Fe₆MgGe₄, (0001)-cut slab, with a thickness of about 13 Å, orientation given in the ordered crystal's own axes / HSE06 / magnetic moment: 1.44 μB/atom
monoclinic Pt₂SnTiSe₈ (C2/m, No. 12), neutral antisite Pt on the Se sublattice (Pt(Se)) (site 3 of 4), 24-atom supercell, elemental reference states / HSE06 (remark: doubtful: it includes the strain energy of another functional's geometry) / formation energy E_f: 1.06 eV
SnPdSe₄, neutral vacant Se site (Va(Se)) (next to 2 Pd and 1 Sn) in a sheet, 36-atom supercell / PBEsol / EA: 5.21 eV
tetragonal Ga₃ZnIr₄Ca₂ (P4̄m2, No. 115) / HSE06 / density of states within about 0.4 eV of the Fermi energy: 0.275 states/eV per atom
tetragonal Zn₄SSe₂Te (I4̄, No. 82), neutral antisite Se on the S sublattice (Se(S)), 32-atom supercell, elemental reference states / PET-OMat-S+D3(BJ) (machine-learned potential) / formation energy E_f: 0.37 eV
monoclinic Hg₂As₃Br(100) surface (C2/c, No. 15), 8.0 Å thick film / HISS / EA: 3.49 eV
monoclinic Pb₄S₂SeTe(100) surface (C2/m, No. 12), 7.0 Å thick film / PET-OMat-S (machine-learned potential) / γ_surf: 0.54 J m⁻²
triclinic Ge₃Se₂O₄ (P1, No. 1) / HSE06 / calculated band gap E_g: 2.62 eV
monoclinic Al₆Ru₅ (C2/m, No. 12), neutral Ru interstitial (Ruᵢ), Al-rich limit, 33-atom supercell / MACE-MPA-0 (machine-learned potential) / formation energy E_f: -0.03 eV
HgSb2Se2Cl2 (C2/m) / r2SCAN / volume per atom: 29.4 Å³ per atom
Cu2HgSiS4 (I-42m), (100) surface, 5.4 Å film / HSE06 / EA: 4.62 eV
AlCoAg₂F₇ weberite / HSE06 / calculated maximum gap around the Fermi energy: 3.098 eV / maximum spin magnetic moment on a single atom: 2.739 μ_B
tetragonal AgPd₂Sc₂ (P4/mbm, No. 127), Zn at the Pd position (Zn(Pd)), 1 out of 12 / LDA / density of states within about 0.4 eV of the Fermi energy: 0.697 states/eV per atom
TaPdNiTe3 (P21/m) / r2SCAN+D3(BJ) / unit cell dimension a: 7.613 Å / unit cell dimension b: 3.755 Å / c-axis length: 10.32 Å / ρ_calc: 8.557 g cm⁻³ / average nearest-neighbor distance ⟨d_NN⟩: 2.585 Å / conventional-cell β: 106.4 deg
orthorhombic Cu₂Ni₃Co(100) surface (Pmn2₁, No. 31), 4.9 Å thick film / r2SCAN / density of states within about 0.2 eV of the Fermi energy: 0.789 states/eV per atom / spin polarisation near the Fermi level: -63.21 % / maximum spin magnetic moment on a single atom: 2.139 μ_B
LiCrSe2, (11-20) film, about 7 Å thick ({110} on the underlying cubic axes), with Na for the outermost Li / PBEsol / magnetic moment: 0.75 μB/atom
monoclinic Zn₂Pb₃S₅ (Cm, No. 8), Sb at the S position (Sb(S)) (site 3 of 5), 1 out of 15 / PBEsol / unit cell dimension a: 6.874 Å / unit cell dimension b: 3.968 Å / c-axis length: 17.82 Å / mean distance between the dopant and its 3 nearest neighbours: 2.946 Å / per-atom volume change ΔV/V_0: 1.519 %
YOs2Si2 (I4/mmm) / PBEsol / density of states within about 0.4 eV of the Fermi energy: 0.575 states/eV per atom
tetragonal In₆Ir₄Ba (I4̄2m, No. 121) / HSE06 / density of states within about 0.4 eV of the Fermi energy: 0.502 states/eV per atom
rhombohedral AcCsS₂ (R3̄m, No. 166), Cl at the S position (Cl(S)), 1 out of 14 / HSE06 / calculated maximum gap around the Fermi energy: 3.546 eV / calculated occupied-unoccupied gap: 0.000 eV
monoclinic Pb₅SSe₃Te (Cm, No. 8) / HSE06 / calculated maximum gap around the Fermi energy: 0.894 eV / calculated occupied-unoccupied gap: 0.894 eV
Mg2Ge2PAs3 (C2), Si substituting for Ge, 1 in 8 / LDA / calculated maximum gap around the Fermi energy: 0.934 eV / calculated occupied-unoccupied gap: 0.934 eV
YInO3 (P63cm), Ba substituting for Y (site 2 of 2), 1 in 6 / DD-RSH-CAM / calculated occupied-unoccupied gap: 0.000 eV / net spin magnetisation per cell: 1 μ_B / maximum spin magnetic moment on a single atom: 0.171 μ_B
LaYPt2 (Amm2), (010) surface, 7.6 Å film / PBEsol / γ_surf: 1.28 J m⁻²
rhombohedral RuCa₄O₆ (R3̄c, No. 167) / optB88-vdW (remark: doubtful) / density of states within about 0.4 eV of the Fermi energy: 0.291 states/eV per atom
Pd5SnSe (P4/mmm), neutral Se-on-Pd antisite (12-fold site), 28-atom cell, from the pure elements / r2SCAN+rVV10 / formation energy E_f: 1.51 eV
rhombohedral TaHf₂Se₆ (R3̄, No. 148), 2D slab, layer number N = 1 / rVV10 (remark: doubtful) / density of states within about 0.2 eV of the Fermi energy: 0.454 states/eV per atom
monoclinic ReHf₂S₃Se₂Te (Cm, No. 8) / vdW-DF2 (remark: doubtful: it includes the strain energy of another functional's geometry) / E_form: -0.89 eV per atom
orthorhombic Cu₃BaO₄ (Cmmm, No. 65), Sb at the Cu position (Sb(Cu)) (site 2 of 2), 1 out of 12 / HSE06 (remark: doubtful: the cells may be in different spin or electronic states, so their differences needn't come from the stated change) / calculated maximum gap around the Fermi energy: 2.152 eV / calculated occupied-unoccupied gap: 0.000 eV
orthorhombic GaCu₂La₂(100) surface (Immm, No. 71), 8.6 Å thick film / EV93 / work function: 2.65 eV
tetragonal Rh₂FeS₄ (I4₁/amd, No. 141), neutral vacant Rh site (Va(Rh)), 28-atom supercell / r2SCAN / average outward relaxation of the first-neighbor shell around the defect: 0.049 Å / largest atomic shift in the host crystal: 0.085 Å
AuBi2Sb (R-3m), (10-10) surface, 7.4 Å film / LDA / work function: 4.44 eV